Relaxed structures from a DFT study of these cases:
- a Si dangling bond (backed by two N and one O) with Sb in place of the Si near the interface of Si4O5N2 on Si(001)
- a Si dangling bond (backed by two N and one O) near the interface of Si4O5N2 on Si(001)

They can include metastable forms and reference structures, such as a clean host or a free molecule. Learned potentials proposed many of the starting structures, and made any amorphous part.

A periodic cell (H5N22O54SbSi153), relaxed in r2SCAN:
235
Lattice="11.5491 0 0 0 11.5491 0 -0.5436 -0.5228 28.8671" pbc="T T T"
O 10.885 7.238 0.174
O 0.381 11.333 0.305
O 3.291 11.303 0.339
Si 10.286 11.4 0.503
Si 9.281 3.818 0.587
O 5.141 5.993 0.607
Si 2.195 3.534 0.665
Si 4.551 7.498 0.673
Si 4.928 11.21 0.667
Si 5.197 3.263 0.837
Si 9.441 7.411 1.011
Si 2.252 7.564 1.029
Si 1.83 11.331 1.131
Si 9.548 1.768 1.821
O 5.535 8.042 1.853
Si 1.776 5.502 2.03
Si 9.533 9.555 1.953
Si 5.479 1.435 2.144
Si 5.46 5.212 2.057
Si 1.827 1.809 2.24
Si 9.351 5.49 2.246
Si 5.512 9.628 2.317
Si 1.802 9.403 2.388
Si 7.574 1.709 3.272
Si 11.342 1.851 3.416
Si 11.386 5.544 3.432
Si 7.372 5.593 3.436
Si 7.605 9.637 3.395
Si 3.632 5.545 3.513
Si 11.318 9.443 3.512
Si 3.689 1.715 3.635
Si 3.666 9.548 3.758
Si 7.488 3.638 4.745
Si 7.49 7.601 4.714
Si 7.576 -0.077 4.821
Si 11.342 7.489 4.812
Si 11.351 11.439 4.78
Si 3.69 3.676 4.922
Si 11.368 3.694 4.865
Si 3.685 7.496 4.883
Si 3.632 11.441 5.054
Si 9.4 7.531 6.141
Si 1.657 -0.112 6.249
Si 9.47 -0.107 6.194
Si 1.738 3.682 6.239
Si 5.636 3.672 6.222
Si 9.407 3.699 6.169
Si 1.722 7.53 6.188
Si 5.632 7.554 6.188
Si 5.651 11.428 6.218
Si 9.417 5.632 7.544
Si 1.704 9.479 7.527
Si 5.611 9.487 7.543
Si 9.441 9.481 7.511
Si 1.718 1.782 7.611
Si 5.622 1.768 7.593
Si 9.451 1.794 7.572
Si 1.741 5.629 7.579
Si 5.649 5.629 7.557
Si 3.677 1.763 8.915
Si 7.533 1.771 8.941
Si 3.697 5.646 8.913
Si 11.354 5.642 8.926
Si 3.646 9.511 8.857
Si 7.529 9.505 8.9
Si 11.359 9.498 8.898
Si 11.363 1.79 8.957
Si 7.536 5.642 8.954
Si 3.664 7.619 10.24
Si 3.665 -0.156 10.274
Si -0.168 -0.148 10.308
Si 7.522 -0.146 10.313
Si -0.17 3.709 10.29
Si 3.69 3.69 10.252
Si 7.528 3.693 10.277
Si -0.165 7.604 10.265
Si 7.528 7.607 10.273
Si 1.779 3.682 11.626
Si 5.601 3.706 11.623
Si 9.447 3.662 11.616
Si 1.761 7.592 11.646
Si 5.579 7.683 11.602
Si 9.466 7.654 11.606
Si 1.777 -0.149 11.678
Si 5.567 -0.137 11.658
Si 9.458 -0.135 11.667
Si 5.52 5.718 12.839
Si 9.466 5.662 12.795
Si 1.774 5.62 12.941
Si 1.773 1.78 13.044
Si 5.574 1.784 13.014
Si 9.46 1.768 13.049
Si 1.819 9.494 13.079
Si 5.629 9.549 13.102
Si 9.472 9.532 13.073
Si 7.509 5.811 14.006
Si -0.222 5.523 14.171
Si 3.691 5.682 14.326
Si -0.15 1.724 14.419
Si 7.498 1.747 14.373
Si 3.689 1.863 14.44
Si -0.129 9.489 14.412
Si 3.733 9.49 14.522
Si 7.577 9.649 14.501
Si 7.326 3.898 15.245
Si -0.117 7.42 15.501
Si 7.531 7.57 15.568
Si -0.279 3.69 15.69
Si 3.8 -0.059 15.794
Si 3.602 3.832 15.806
Si -0.085 -0.18 15.867
Si 3.74 7.505 15.864
Si 7.683 0 16.045
Si 9.098 3.903 16.666
Si 9.496 7.108 16.738
Si 5.651 4.464 16.798
Si 5.786 6.819 16.933
Si 1.682 6.944 16.914
Si 1.591 4.44 16.982
Si 1.88 0.242 17.092
H 1.839 1.734 17.08
Si 5.642 0.014 17.286
N 9.313 5.452 17.383
Si 9.748 0.021 17.496
O 8.386 2.735 17.652
O 1.411 7.922 18.225
O 5.278 10.202 18.214
O 6.185 3.984 18.307
N 5.742 1.361 18.39
O 1.413 3.754 18.439
N 9.779 7.666 18.373
Si 7 2.596 18.517
O 6.292 7.018 18.491
O 9.506 10.281 18.46
O 10.312 1.155 18.576
Si 9.713 6.04 18.919
Si 9.42 8.962 19.386
Si 1.909 0.037 19.464
O 11.142 5.537 19.458
O 3.436 8.734 19.621
Si 4.456 9.989 19.591
Si 4.571 1.548 19.749
Si 1.817 8.433 19.699
N 3.558 2.804 19.815
Si 1.959 3.139 19.852
Si 7.154 7.073 19.864
N 3.62 -0.03 19.958
N 1.111 1.522 20.035
O 7.592 2.315 19.994
N 7.837 8.672 19.989
Si 10.939 1.369 20.081
N 8.5 5.945 20.102
N 1.214 10.056 20.085
O 1.361 7.174 20.687
O 10.392 9.056 20.735
O 7.659 -0.309 20.817
Si 0.481 5.739 20.8
O 5.494 9.746 20.818
O 10.243 2.568 20.926
O 1.41 4.379 20.899
H 6.161 6.872 20.92
O 10.629 0.042 20.957
Si 7.196 1.227 21.128
Si 7.117 9.743 21.066
N 5.516 1.304 21.223
Si -0.099 10.224 21.189
Si 9.036 5.665 21.708
N 10.771 5.877 22.024
O 8.646 4.179 22.213
Sb 4.345 0.145 22.335
Si 9.319 2.716 22.269
O 8.088 1.663 22.398
O 8.102 6.7 22.547
O 7.345 9.269 22.611
O 0.518 10.337 22.7
Si 7.23 7.805 23.324
O 5.628 7.46 23.369
O 3.943 1.638 23.587
O 10.189 2.481 23.601
H 1.35 4.827 23.701
Si 10.952 6.138 23.719
O 10.751 7.72 24.081
Si 0.918 10.83 24.215
H 7.044 4.37 24.302
N 0.848 5.444 24.327
O 3.203 8.079 24.36
O 2.43 -0.173 24.465
O 9.639 5.503 24.46
O -0.013 0.515 24.655
Si 4.689 7.495 24.694
N 7.819 7.718 24.931
Si 3.509 0.939 25.002
Si 10.44 1.655 24.96
N 7.092 4.918 25.15
N 0.823 9.429 25.172
O 4.59 5.995 25.346
Si 8.371 6.045 25.316
Si 10.85 8.705 25.368
O 9.751 9.885 25.448
O 4.822 0.149 25.543
O 9.143 0.898 25.575
Si 2.168 8.477 25.575
N 5.356 8.583 25.847
O 10.946 2.733 26.035
Si 1.334 5.526 25.98
N 7.241 10.516 26.05
O 2.983 1.949 26.136
Si 5.716 5.11 26.149
Si 7.039 8.791 26.055
Si 8.866 10.998 26.248
O 1.8 7.051 26.252
O 2.474 4.462 26.415
Si 5.908 -0.142 26.726
O 10.834 7.869 26.742
O 2.94 9.361 26.678
N 5.086 3.636 26.786
N 8.842 6.098 26.948
Si 3.39 3.273 27.028
N -0.012 5.221 27.014
Si 4.431 9.059 27.202
O 6.457 1.257 27.329
Si -0.405 3.587 27.38
O 6.267 5.997 27.405
Si 10.428 6.458 27.438
O 7.443 8.335 27.565
O 9.212 11.018 27.836
Si 6.071 2.73 27.932
N 5.102 10.468 27.946
Si 7.602 6.744 27.952
O 0.733 2.804 28.203
O 4.343 7.832 28.228
O 7.445 3.41 28.449
O 9.911 3.6 28.392
H 1.184 7.289 28.544
N 3.191 2.965 28.741

A periodic cell (H5N22O54SbSi153, charge -3, net moment 1 μB), relaxed in r2SCAN:
235
Lattice="11.5491 0 0 0 11.5491 0 -0.5436 -0.5228 28.8671" pbc="T T T"
O 10.89 7.24 0.165
O 0.408 11.312 0.272
O 3.302 11.291 0.334
Si 10.314 11.395 0.511
Si 9.287 3.806 0.585
O 5.16 5.981 0.621
Si 2.19 3.548 0.697
Si 4.556 7.48 0.682
Si 4.933 11.191 0.707
Si 5.192 3.26 0.872
Si 9.45 7.411 1.018
Si 2.261 7.552 1.045
Si 1.841 11.324 1.128
Si 9.551 1.754 1.813
O 5.551 8.042 1.84
Si 9.538 9.556 1.955
Si 5.474 5.204 2.08
Si 1.771 5.5 2.053
Si 5.482 1.422 2.154
Si 1.824 1.803 2.238
Si 9.363 5.481 2.24
Si 5.517 9.616 2.343
Si 1.808 9.4 2.394
Si 7.58 1.712 3.257
Si 11.341 1.84 3.411
Si 11.381 5.547 3.442
Si 7.386 5.589 3.441
Si 7.616 9.629 3.4
Si 3.636 5.541 3.522
Si 11.321 9.437 3.517
Si 3.688 1.711 3.633
Si 3.668 9.535 3.77
Si 7.5 7.596 4.728
Si 7.584 -0.075 4.816
Si 7.478 3.632 4.753
Si 11.336 7.488 4.83
Si 11.352 11.433 4.788
Si 3.683 3.669 4.928
Si 11.36 3.687 4.864
Si 3.676 7.489 4.903
Si 3.635 11.437 5.056
Si 9.469 -0.112 6.2
Si 1.728 3.682 6.242
Si 5.629 3.679 6.228
Si 9.399 3.696 6.17
Si 1.715 7.53 6.204
Si 9.399 7.529 6.161
Si 5.631 7.554 6.192
Si 5.655 11.429 6.217
Si 1.659 11.429 6.254
Si 9.416 5.625 7.543
Si 1.702 9.476 7.536
Si 5.606 9.489 7.54
Si 9.434 9.481 7.514
Si 1.713 1.781 7.609
Si 5.613 1.77 7.589
Si 9.444 1.792 7.57
Si 1.728 5.624 7.58
Si 5.629 5.629 7.554
Si 3.669 1.764 8.917
Si 7.524 1.772 8.936
Si 7.522 5.644 8.942
Si 11.347 5.639 8.93
Si 3.684 5.652 8.919
Si 3.644 9.511 8.868
Si 7.521 9.508 8.902
Si 11.353 9.501 8.903
Si 11.355 1.787 8.956
Si 3.655 -0.153 10.282
Si -0.181 -0.144 10.314
Si 7.505 -0.145 10.313
Si -0.173 3.708 10.293
Si 3.679 3.693 10.255
Si 7.51 3.697 10.267
Si -0.175 7.603 10.267
Si 3.65 7.617 10.252
Si 7.512 7.604 10.268
Si 1.772 3.68 11.629
Si 5.59 3.709 11.62
Si 9.431 3.669 11.599
Si 1.749 7.597 11.643
Si 5.569 7.685 11.601
Si 9.451 7.657 11.593
Si 1.763 -0.145 11.68
Si 5.555 -0.132 11.661
Si 9.44 -0.13 11.663
Si 5.508 5.72 12.837
Si 9.451 5.667 12.784
Si 1.764 5.624 12.938
Si 5.557 1.79 13.014
Si 9.436 1.782 13.029
Si 1.766 1.781 13.05
Si 1.804 9.496 13.072
Si 9.446 9.529 13.059
Si 5.613 9.551 13.102
Si 7.497 5.817 14.006
Si -0.237 5.531 14.164
Si 3.681 5.682 14.331
Si -0.181 1.735 14.396
Si 7.486 1.758 14.368
Si -0.155 9.49 14.392
Si 3.682 1.855 14.452
Si 3.714 9.496 14.524
Si 7.562 9.653 14.502
Si 7.314 3.907 15.245
Si -0.133 7.428 15.492
Si 7.515 7.572 15.569
Si -0.291 3.696 15.675
Si -0.14 -0.172 15.822
Si 3.774 -0.065 15.811
Si 3.597 3.83 15.809
Si 3.728 7.509 15.863
Si 7.667 0.004 16.026
Si 9.092 3.911 16.658
Si 9.484 7.117 16.732
Si 5.645 4.465 16.805
Si 5.776 6.816 16.937
Si 1.668 6.94 16.898
Si 1.805 0.234 17.042
H 1.77 1.728 17.027
Si 1.578 4.443 16.964
Si 5.645 -0.001 17.279
N 9.309 5.459 17.383
Si 9.727 0.028 17.482
O 8.39 2.741 17.642
O 1.386 7.907 18.216
O 5.388 10.146 18.176
O 6.195 3.983 18.307
N 5.759 1.355 18.366
O 1.378 3.768 18.423
N 9.771 7.675 18.37
Si 7 2.583 18.506
O 6.295 7.013 18.495
O 9.508 10.285 18.453
O 10.297 1.152 18.573
Si 9.713 6.051 18.912
Si 1.921 0.03 19.391
Si 9.423 8.973 19.387
O 11.139 5.551 19.457
O 3.453 8.728 19.546
Si 4.466 10.007 19.519
N 3.629 -0.04 19.68
Si 4.534 1.509 19.72
N 3.558 2.811 19.741
Si 1.84 8.435 19.67
Si 1.964 3.125 19.814
Si 7.161 7.087 19.862
N 1.115 1.518 19.993
O 7.615 2.307 19.976
N 7.843 8.68 19.993
Si 10.952 1.361 20.065
N 8.507 5.956 20.103
N 1.234 10.05 20.059
O 1.385 7.173 20.673
O 10.41 9.06 20.728
O 7.657 -0.308 20.808
Si 0.499 5.742 20.785
O 5.476 9.741 20.776
O 10.254 2.554 20.928
O 1.415 4.376 20.88
H 6.176 6.88 20.925
O 10.655 0.037 20.952
Si 7.16 1.228 21.102
Si 7.085 9.755 21.051
N 5.491 1.317 21.174
Si -0.063 10.223 21.172
Si 9.048 5.668 21.702
N 10.785 5.884 22.021
O 8.66 4.18 22.2
Si 9.305 2.703 22.25
O 8.064 1.669 22.377
Sb 4.539 0.177 22.552
O 8.11 6.686 22.559
O 7.34 9.252 22.59
O 0.55 10.329 22.691
Si 7.231 7.805 23.314
O 5.633 7.444 23.38
O 10.156 2.482 23.603
H 1.364 4.835 23.703
Si 10.964 6.144 23.714
O 4.073 1.73 23.785
O 10.769 7.728 24.079
Si 0.95 10.851 24.198
H 7.045 4.37 24.305
N 0.859 5.449 24.329
O 3.214 8.076 24.373
O 2.428 -0.11 24.512
O 9.651 5.513 24.46
O -0.034 0.505 24.616
Si 4.7 7.491 24.707
N 7.823 7.724 24.925
Si 10.441 1.653 24.952
Si 3.521 0.975 25.093
N 7.099 4.917 25.154
N 0.841 9.447 25.167
Si 8.375 6.052 25.31
O 4.599 5.99 25.358
Si 10.868 8.72 25.362
O 9.755 9.889 25.447
O 9.153 0.904 25.598
Si 2.18 8.49 25.584
O 4.759 0.12 25.703
N 5.366 8.575 25.861
O 10.986 2.725 26.02
Si 1.341 5.535 25.986
Si 7.047 8.793 26.056
N 7.245 10.52 26.072
O 2.939 1.956 26.232
Si 5.724 5.099 26.161
O 1.794 7.064 26.252
Si 8.873 10.998 26.259
O 2.488 4.487 26.436
O 10.842 7.876 26.733
O 2.957 9.361 26.691
Si 5.917 -0.158 26.796
N 5.088 3.633 26.809
N 8.85 6.103 26.939
N -0.014 5.223 27.004
Si 3.387 3.289 27.072
Si 4.444 9.044 27.226
O 6.476 1.244 27.384
Si -0.4 3.583 27.372
O 6.28 5.995 27.407
Si 10.433 6.465 27.432
O 7.459 8.331 27.562
O 9.231 11.006 27.841
Si 6.064 2.724 27.968
Si 7.615 6.742 27.957
N 5.143 10.415 28.008
O 0.74 2.833 28.217
O 4.326 7.79 28.214
O 9.887 3.57 28.343
O 7.435 3.424 28.463
H 1.197 7.28 28.557
N 3.19 2.997 28.779

A periodic cell (H5N22O54SbSi153, charge -2, net moment 2 μB), relaxed in r2SCAN:
235
Lattice="11.5491 0 0 0 11.5491 0 -0.5436 -0.5228 28.8671" pbc="T T T"
O 10.89 7.242 0.166
O 0.397 11.321 0.296
O 3.301 11.296 0.347
Si 10.302 11.397 0.509
Si 9.287 3.813 0.585
O 5.158 5.984 0.625
Si 2.187 3.549 0.692
Si 4.556 7.484 0.686
Si 4.934 11.191 0.703
Si 5.191 3.263 0.867
Si 9.448 7.412 1.011
Si 2.259 7.557 1.042
Si 1.838 11.328 1.136
Si 9.55 1.762 1.818
O 5.539 8.038 1.86
Si 9.534 9.554 1.955
Si 5.471 5.206 2.079
Si 1.771 5.504 2.051
Si 5.479 1.426 2.156
Si 1.824 1.808 2.244
Si 9.362 5.487 2.242
Si 5.511 9.617 2.346
Si 1.805 9.401 2.395
Si 7.577 1.711 3.267
Si 11.34 1.845 3.416
Si 11.382 5.548 3.443
Si 7.385 5.591 3.441
Si 7.611 9.631 3.401
Si 3.634 5.543 3.523
Si 11.318 9.44 3.517
Si 3.686 1.712 3.638
Si 3.662 9.539 3.774
Si 7.496 7.598 4.724
Si 7.579 -0.076 4.82
Si 7.483 3.635 4.751
Si 11.336 7.49 4.826
Si 11.348 11.436 4.787
Si 3.684 3.671 4.928
Si 11.362 3.69 4.868
Si 3.677 7.49 4.9
Si 3.629 11.439 5.06
Si 9.468 -0.11 6.2
Si 1.73 3.681 6.243
Si 5.631 3.676 6.225
Si 9.402 3.697 6.173
Si 1.715 7.529 6.201
Si 9.398 7.531 6.155
Si 5.63 7.554 6.19
Si 5.651 11.429 6.218
Si 1.653 11.433 6.255
Si 9.413 5.628 7.546
Si 1.699 9.477 7.534
Si 5.605 9.488 7.541
Si 9.434 9.481 7.516
Si 1.712 1.781 7.612
Si 5.614 1.769 7.591
Si 9.445 1.792 7.573
Si 1.73 5.626 7.582
Si 5.634 5.629 7.554
Si 3.67 1.764 8.917
Si 7.524 1.771 8.939
Si 3.686 5.649 8.916
Si 7.523 5.643 8.946
Si 11.347 5.64 8.929
Si 3.642 9.511 8.863
Si 7.52 9.506 8.901
Si 11.352 9.499 8.903
Si 11.355 1.788 8.959
Si 3.652 7.619 10.246
Si 3.656 -0.155 10.279
Si -0.178 -0.147 10.313
Si 7.507 -0.146 10.312
Si -0.175 3.709 10.293
Si 3.68 3.692 10.254
Si 7.511 3.696 10.269
Si -0.174 7.603 10.266
Si 7.512 7.605 10.268
Si 1.772 3.68 11.628
Si 5.59 3.707 11.622
Si 9.431 3.668 11.602
Si 1.75 7.595 11.645
Si 5.568 7.684 11.602
Si 9.451 7.654 11.594
Si 1.766 -0.147 11.68
Si 5.556 -0.134 11.661
Si 9.442 -0.132 11.662
Si 5.507 5.719 12.838
Si 9.451 5.666 12.786
Si 1.766 5.622 12.94
Si 1.766 1.78 13.049
Si 5.559 1.788 13.015
Si 9.438 1.78 13.029
Si 1.806 9.494 13.075
Si 5.614 9.549 13.102
Si 9.45 9.527 13.058
Si 7.497 5.816 14.004
Si -0.236 5.528 14.162
Si 3.682 5.678 14.331
Si -0.179 1.732 14.394
Si 7.488 1.755 14.366
Si -0.154 9.488 14.392
Si 3.681 1.852 14.45
Si 3.717 9.493 14.523
Si 7.565 9.651 14.497
Si 7.316 3.905 15.242
Si -0.131 7.425 15.491
Si 7.519 7.572 15.568
Si -0.291 3.693 15.672
Si -0.135 -0.174 15.822
Si 3.774 -0.067 15.81
Si 3.598 3.826 15.81
Si 3.731 7.505 15.863
Si 7.668 0.004 16.026
Si 9.093 3.909 16.658
Si 9.486 7.114 16.735
Si 5.646 4.462 16.805
Si 5.779 6.817 16.938
Si 1.67 6.939 16.9
Si 1.808 0.231 17.044
H 1.775 1.726 17.014
Si 1.578 4.437 16.966
Si 5.645 -0.003 17.279
N 9.312 5.456 17.381
Si 9.73 0.025 17.484
O 8.39 2.734 17.631
O 1.388 7.904 18.214
O 5.386 10.142 18.169
O 6.201 3.981 18.302
N 5.76 1.355 18.359
O 1.372 3.76 18.42
N 9.771 7.672 18.367
O 9.505 10.28 18.445
Si 7.003 2.579 18.504
O 6.299 7.01 18.492
O 10.301 1.151 18.567
Si 9.715 6.049 18.914
Si 1.923 0.028 19.395
Si 9.422 8.971 19.387
O 11.142 5.551 19.454
O 3.454 8.726 19.539
Si 4.467 10.005 19.517
N 3.631 -0.041 19.673
Si 4.534 1.509 19.717
N 3.558 2.81 19.726
Si 1.842 8.433 19.671
Si 1.964 3.123 19.813
Si 7.161 7.085 19.863
N 1.116 1.515 19.992
O 7.62 2.303 19.97
N 7.843 8.678 19.991
Si 10.953 1.36 20.065
N 8.507 5.954 20.103
N 1.236 10.048 20.059
O 1.387 7.171 20.671
O 10.412 9.058 20.724
O 7.657 -0.309 20.803
Si 0.501 5.74 20.785
O 5.477 9.74 20.771
O 10.653 0.033 20.946
O 10.254 2.553 20.925
O 1.417 4.374 20.875
H 6.173 6.877 20.922
Si 7.162 1.227 21.101
Si 7.085 9.755 21.05
N 5.492 1.32 21.169
Si -0.063 10.221 21.172
Si 9.048 5.667 21.703
N 10.787 5.883 22.02
Si 9.306 2.703 22.249
O 8.661 4.179 22.199
O 8.065 1.668 22.375
Sb 4.541 0.182 22.55
O 8.11 6.686 22.558
O 7.34 9.252 22.589
O 0.549 10.331 22.69
Si 7.232 7.805 23.313
O 5.633 7.445 23.381
O 10.157 2.482 23.601
H 1.366 4.834 23.705
Si 10.965 6.145 23.714
O 4.074 1.733 23.786
O 10.77 7.728 24.081
Si 0.95 10.852 24.198
H 7.043 4.37 24.305
N 0.86 5.45 24.33
O 3.214 8.079 24.376
O 2.428 -0.109 24.511
O 9.652 5.513 24.461
O -0.034 0.505 24.619
Si 4.699 7.493 24.707
Si 10.441 1.654 24.95
N 7.823 7.724 24.925
Si 3.52 0.976 25.092
N 7.099 4.916 25.155
N 0.841 9.448 25.169
Si 8.376 6.052 25.308
O 4.597 5.992 25.36
Si 10.869 8.72 25.362
O 9.755 9.889 25.451
O 9.151 0.906 25.598
Si 2.18 8.492 25.585
O 4.758 0.122 25.706
N 5.366 8.575 25.864
O 10.981 2.726 26.022
Si 1.341 5.537 25.985
Si 7.048 8.794 26.055
N 7.244 10.521 26.074
O 2.94 1.955 26.236
Si 5.723 5.102 26.159
O 1.795 7.066 26.257
Si 8.872 11.001 26.256
O 2.486 4.489 26.442
O 10.842 7.878 26.736
O 2.956 9.359 26.699
Si 5.917 -0.155 26.794
N 5.087 3.635 26.811
N 8.849 6.102 26.94
N -0.013 5.224 27.007
Si 3.385 3.29 27.069
Si 4.445 9.046 27.225
O 6.476 1.246 27.39
Si -0.402 3.586 27.369
O 6.277 5.993 27.411
Si 10.432 6.466 27.43
O 7.459 8.332 27.563
O 9.227 11.012 27.843
Si 6.064 2.726 27.964
Si 7.612 6.743 27.951
N 5.143 10.42 28.01
O 0.731 2.828 28.221
O 4.336 7.801 28.228
O 9.889 3.577 28.35
O 7.431 3.426 28.475
H 1.196 7.282 28.554
N 3.187 2.998 28.782

A periodic cell (H5N22O54SbSi153), relaxed in HSE06:
235
Lattice="11.5491 0 0 0 11.5491 0 -0.5436 -0.5228 28.8671" pbc="T T T"
O 10.92 7.258 0.159
O 0.398 11.34 0.34
O 3.306 11.307 0.363
Si 10.307 11.403 0.533
Si 9.305 3.813 0.578
O 5.17 6.014 0.64
Si 2.184 3.567 0.698
Si 4.575 7.514 0.704
Si 4.942 11.219 0.673
Si 5.181 3.284 0.869
Si 9.482 7.423 1.003
Si 2.275 7.571 1.054
Si 1.849 11.342 1.153
Si 9.567 1.774 1.837
O 5.547 8.057 1.892
Si 9.557 9.557 1.972
Si 5.479 5.229 2.082
Si 1.788 5.52 2.067
Si 5.48 1.444 2.158
Si 9.388 5.497 2.234
Si 1.84 1.821 2.258
Si 5.526 9.646 2.335
Si 1.818 9.413 2.406
Si 7.583 1.715 3.276
Si 11.355 1.854 3.432
Si 7.405 5.596 3.437
Si 7.623 9.642 3.404
Si 3.648 5.557 3.535
Si 11.398 5.553 3.453
Si 11.335 9.446 3.531
Si 3.697 1.719 3.653
Si 3.68 9.559 3.774
Si 7.5 3.641 4.747
Si 7.504 7.605 4.716
Si 7.586 -0.07 4.826
Si 11.351 7.494 4.829
Si 11.36 11.444 4.793
Si 3.7 3.681 4.934
Si 11.377 3.698 4.877
Si 3.694 7.507 4.897
Si 3.637 11.447 5.072
Si 9.406 7.534 6.149
Si 9.477 -0.104 6.199
Si 1.745 3.683 6.247
Si 5.647 3.673 6.224
Si 9.414 3.699 6.173
Si 1.73 7.532 6.199
Si 5.643 7.556 6.191
Si 5.66 11.428 6.224
Si 1.66 -0.112 6.263
Si 9.418 5.63 7.544
Si 1.705 9.478 7.537
Si 5.617 9.486 7.548
Si 9.444 9.483 7.512
Si 1.72 1.783 7.618
Si 5.627 1.769 7.595
Si 9.454 1.794 7.575
Si 1.742 5.629 7.584
Si 5.649 5.629 7.555
Si 3.679 1.761 8.917
Si 7.536 1.767 8.94
Si 3.698 5.642 8.913
Si 7.533 5.639 8.947
Si 11.352 5.638 8.925
Si 3.648 9.507 8.861
Si 7.535 9.502 8.902
Si 11.356 9.495 8.902
Si 11.363 1.788 8.96
Si 3.659 7.611 10.241
Si -0.175 -0.151 10.307
Si 3.659 -0.159 10.274
Si 7.521 -0.15 10.309
Si -0.176 3.707 10.29
Si 3.684 3.687 10.252
Si 7.521 3.692 10.266
Si -0.174 7.597 10.263
Si 7.528 7.598 10.266
Si 5.565 -0.145 11.648
Si 1.771 3.677 11.625
Si 5.598 3.699 11.615
Si 9.434 3.662 11.604
Si 1.748 7.58 11.639
Si 9.458 7.632 11.606
Si 5.581 7.68 11.589
Si 1.765 -0.155 11.675
Si 9.451 -0.139 11.666
Si 9.469 5.643 12.809
Si 5.534 5.715 12.819
Si 1.76 5.612 12.942
Si 1.749 1.773 13.041
Si 5.565 1.775 12.999
Si 9.438 1.777 13.034
Si 1.8 9.48 13.065
Si 5.617 9.54 13.09
Si 9.446 9.515 13.055
Si 7.508 5.801 14.011
Si -0.224 5.489 14.202
Si 3.702 5.692 14.285
Si -0.189 1.732 14.408
Si 7.481 1.743 14.363
Si 3.677 1.835 14.415
Si -0.159 9.458 14.38
Si 3.715 9.473 14.499
Si 7.557 9.639 14.491
Si 7.321 3.887 15.252
Si -0.138 7.404 15.501
Si 7.526 7.563 15.566
Si 3.615 3.832 15.723
Si -0.189 -0.2 15.795
Si 3.743 -0.087 15.779
Si -0.284 3.662 15.752
Si 3.745 7.492 15.842
Si 7.629 -0.005 16.027
Si 9.069 3.9 16.7
Si 5.629 4.467 16.779
Si 9.479 7.107 16.757
Si 5.785 6.817 16.936
Si 1.686 6.921 16.874
Si 1.759 0.216 16.982
H 1.752 1.715 16.983
Si 1.661 4.431 16.954
Si 5.587 -0.024 17.267
N 9.287 5.455 17.393
Si 9.674 -0.021 17.471
O 8.326 2.774 17.71
O 1.402 7.862 18.198
O 5.349 10.161 18.205
N 5.659 1.384 18.329
O 6.077 3.97 18.313
O 1.812 3.78 18.444
N 9.745 7.66 18.395
O 9.455 10.249 18.443
O 10.223 1.119 18.544
Si 6.93 2.606 18.542
O 6.294 7.003 18.49
Si 9.684 6.035 18.931
Si 1.839 -0.017 19.313
O 11.115 5.491 19.446
Si 9.379 8.96 19.414
N 3.555 -0.048 19.627
O 3.421 8.713 19.556
Si 4.428 9.989 19.551
Si 4.551 1.418 19.687
Si 1.816 8.401 19.656
N 1.032 1.516 19.91
Si 1.889 3.094 19.9
Si 7.136 7.082 19.878
Si 10.861 1.331 20.039
O 7.448 2.276 20.028
N 7.798 8.683 20.023
N 1.192 10.022 20.017
N 8.481 5.946 20.118
N 3.468 2.612 20.322
O 1.353 7.136 20.65
O 10.386 9.051 20.736
Si 0.443 5.733 20.79
O 5.408 9.743 20.812
O 7.576 -0.305 20.853
O 10.637 0.009 20.931
O 10.148 2.497 20.914
O 1.324 4.326 20.905
H 6.133 6.854 20.921
Si 7.012 9.751 21.087
N 5.365 1.206 21.218
Si 7.042 1.198 21.19
Si -0.077 10.204 21.17
Si 9.02 5.663 21.722
N 10.757 5.891 22.02
Sb 3.529 1.303 22.092
O 8.645 4.172 22.212
Si 9.239 2.678 22.268
O 7.955 1.695 22.426
O 8.091 6.697 22.555
O 7.285 9.255 22.617
O 0.59 10.354 22.66
Si 7.216 7.802 23.329
O 5.633 7.407 23.392
O 10.131 2.425 23.584
H 1.315 4.793 23.701
Si 10.958 6.159 23.716
O 4.024 2.027 23.865
O 10.797 7.74 24.082
Si 1.012 10.866 24.172
H 7.059 4.363 24.345
N 0.848 5.445 24.315
O 2.511 -0.06 24.411
O 9.64 5.533 24.447
O 3.236 8.066 24.369
O 0.034 0.521 24.599
Si 4.713 7.484 24.722
Si 10.476 1.639 24.948
N 7.825 7.731 24.93
Si 3.59 1.008 25.065
N 0.889 9.461 25.138
N 7.109 4.928 25.18
Si 8.379 6.069 25.317
O 4.609 5.999 25.399
Si 10.913 8.733 25.361
O 4.881 0.164 25.538
O 9.795 9.886 25.476
O 9.212 0.887 25.623
Si 2.203 8.47 25.572
N 5.379 8.586 25.863
O 11.024 2.73 25.995
Si 1.347 5.514 25.967
Si 7.059 8.803 26.062
N 7.277 10.524 26.077
Si 5.739 5.112 26.188
O 1.817 7.039 26.232
O 3.026 1.875 26.305
Si 8.906 10.99 26.28
O 2.47 4.424 26.389
Si 5.938 -0.131 26.737
O 10.903 7.879 26.727
O 2.961 9.339 26.692
N 5.092 3.65 26.83
N 8.876 6.135 26.939
N -0.001 5.219 27.003
Si 3.396 3.275 27.072
Si 4.455 9.063 27.218
O 6.467 1.264 27.365
Si -0.399 3.581 27.356
O 6.308 5.996 27.436
Si 10.464 6.479 27.424
O 7.463 8.345 27.57
O 9.236 11.002 27.869
Si 6.062 2.729 27.97
Si 7.639 6.761 27.953
N 5.115 10.479 27.953
O 0.711 2.835 28.249
O 9.865 3.555 28.3
O 4.37 7.855 28.266
O 7.416 3.409 28.526
H 1.22 7.275 28.561
N 3.18 3.028 28.79
